Within r2SCAN, TiTaCu (P4/nmm) is found to have a N(E) within ~0.2 eV of EF of 0.910 states/eV per atom.
Within SOGGA, a slab model of the (10-10) surface of KCoCl3 (slab thickness of about 12 Å, indexed in the ordered cell, K atoms nearest the surface replaced with Cs) is found to have a N(E) within ~0.2 eV of EF of 0.845 states/eV per atom, a spin polarization near EF of -95.15 % and a max. atomic spin moment ms of 2.428 Bohr magnetons.
Within HISS, CaYSeS (R3m) is found to have a N(E) within ~0.2 eV of EF of 0.304 states/eV per atom and a ⟨vF⟩ of 7.099 10⁵ m/s.
Within HISS, Ti2NbMo3 (Amm2) is found to have a N(E) within ~0.2 eV of EF of 0.611 states/eV per atom.
Within PBEsol, the (11-20) CaPtAl2 surface (R3m) (6.5 Å slab) is found to have a N(E) within ~0.2 eV of EF of 0.614 states/eV per atom.
Within TM, SnHgS2 (P-1) is found to have a N(E) within ~0.2 eV of EF of 0.345 states/eV per atom.
A slab model of the (101) surface of EuRu2As2 (ca. 8 Å thick, outermost arsenic exchanged for silicon) was studied in r2SCAN, where its N(E) within ~0.2 eV of EF equals 0.902 states/eV per atom, its spin polarization near EF equals 58.20 % and its max. atomic spin moment ms equals 6.477 Bohr magnetons.
the (001) ScSnTe surface (P4/nmm) (8.8 Å slab) was studied in LDA, where its N(E) within ~0.2 eV of EF equals 0.966 states/eV per atom.